tetragonal Li6NBr3 (space group I4/m) / PBE / formation energy -1.13 eV/atom
tetragonal GaBaLiP2 (space group I-4m2) / PET-OMat-S (machine-learned potential) / formation energy -0.81 eV/atom